crystal & symmetry & method & result \\
\hline
Ti4Pd4Au & I4/mmm & r²SCAN & second-order elastic constant C11 231 GPa; second-order elastic constant C12 124 GPa; second-order elastic constant C13 149 GPa; second-order elastic constant C33 192 GPa; second-order elastic constant C44 68.6 GPa; second-order elastic constant C66 43.3 GPa \\
Ba3Au2In4 & C2/m & r²SCAN & second-order elastic constant C44 25.1 GPa; second-order elastic constant C55 15.1 GPa; second-order elastic constant C66 20.4 GPa; second-order elastic constant C15 -3.7 GPa; second-order elastic constant C25 -5.1 GPa; second-order elastic constant C35 -8.1 GPa \\
Gd(SeO3)F & P-1 & r²SCAN & m(Gd) 6.84 μB \\
Ba2ScMoO6 & P42/mnm & r2SCAN+U & second-order elastic constant C11 280 GPa; second-order elastic constant C12 104 GPa; second-order elastic constant C13 90.0 GPa; second-order elastic constant C33 293 GPa; second-order elastic constant C44 86.3 GPa; second-order elastic constant C66 103 GPa \\